First-principles data

NiClI, sheet, +2.4% biaxial strain in its plane; GGA-PBEsol; mean in-plane stress, positive in tension: 1.170 N/m
CdF₂, nanosheet, +1% in-plane biaxial strain; r²SCAN; mean in-plane stress, positive in tension: 0.605 N/m
ordered W₀.₅Mo₀.₅O₃, nanosheet, +1.5% in-plane biaxial strain; GGA-PBE; mean in-plane stress, positive in tension: 4.140 N/m
HfSiTe, nanosheet, +2% in-plane biaxial strain; optB88-vdW; mean in-plane stress, positive in tension: 3.715 N/m